DFT results

| Crystal | System | Method | Closest Zn(ads)–Cu(surf) contact [Å] | Closest O(ads)–Cu(surf) contact [Å] | Longest C-C bond length in the adsorbate [Å] | Longest Zn-O bond length in the adsorbate [Å] | Longest C-O bond length in the adsorbate [Å] |
|---|---|---|---|---|---|---|---|
| Zn(acac) adsorbed on Cu(111) | acac: acetylacetonate | rev-vdW-DF2 | 2.46 | 2.23 | 1.51 | 2.11 | 1.29 |